* FeLiMgO3 (Imm2, orthorhombic), +1.5% uniaxial strain along [001], other dimensions held: PBEsol (remark: doubtful: it relaxed to a cell whose proportions differ from the given one's by over 8%) net spin moment 0.00 μ_B/atom
* As3Ir4La2Mn (P-4m2, tetragonal): PBEsol (remark: not the ground state) net spin moment 0.21 μ_B/atom
* C3CrHfTa2 (R3m, rhombohedral), on the lattice of HfTa2NbC3: PBEsol net spin moment 0.23 μ_B/atom
* Co4GePtSi4V2 (I4mm, tetragonal): PBEsol (remark: doubtful: the cells may be in different spin or electronic states, so their differences needn't come from the stated change) net spin moment 0.16 μ_B/atom
* BaCo2Ge (P6_3/mmc, hexagonal): PBEsol+SOC net spin moment 0.66 μ_B/atom
* BiLaNdO2 (P4/mmm, tetragonal): PBEsol net spin moment 0.62 μ_B/atom
* Mn2Ni3PtRu2 (C2/m, monoclinic): PBEsol net spin moment 0.00 μ_B/atom
* Ba2MnO3 (P-3m1): PBEsol net spin moment 0.83 μ_B/atom
* YMnSb2 (P4/nmm): LDA net spin moment 0.00 μ_B/atom
* Ba3Mn2O7 (Imm2, orthorhombic): r²SCAN net spin moment 0.50 μ_B/atom
* CoNi3Ru4 (Imm2, orthorhombic), at 20 GPa: vdW-DF net spin moment 0.11 μ_B/atom
* OPrSe2V (C2/m, monoclinic), -1.5% biaxial strain in the (001) plane, other dimensions held: HSE06 net spin moment 0.80 μ_B/atom
* RuNi2Pt2Pd (P4/mmm): PBEsol net spin moment 0.23 μ_B/atom
* Fe3Ge2La (P6_3/mmc, hexagonal), spins ferromagnetic: LDA (remark: doubtful: the result may owe much to the strain of another method's geometry) net spin moment 0.82 μ_B/atom
* BeMnS2 (I-42d, tetragonal): mBEEF net spin moment 0.00 μ_B/atom
* CrGa (Pm-3m): r2SCAN-L net spin moment 0.00 μ_B/atom
* AlCuF6 (R-3, rhombohedral): r²SCAN net spin moment 0.25 μ_B/atom
* PuAl3 (Pm-3m), +4.5% biaxial strain in the (001) plane: vdW-DF-cx+SOC net spin moment 0.00 μ_B/atom
* Co2Fe9Mn3Ni (Cm, monoclinic): PBEsol (remark: doubtful) net spin moment 0.13 μ_B/atom
* Br5ClCrCs2 (I4mm, tetragonal), +2.4% biaxial strain in the (001) plane, other dimensions held: r²SCAN net spin moment 0.24 μ_B/atom
* Cl6LiTiTl2 (P-3m1, trigonal): TASK net spin moment 0.10 μ_B/atom
* Gd4PdO7 (C2/m): optPBE-vdW net spin moment 2.33 μ_B/atom
* CoPd3 (Cmmm, orthorhombic): HSE06 net spin moment 0.79 μ_B/atom; vs experimental value: CoPd3 (phase not stated): saturation moment per atom 0.84 μB
* Cr2PdTe6 (P-31m, trigonal): HSE06 net spin moment 0.57 μ_B/atom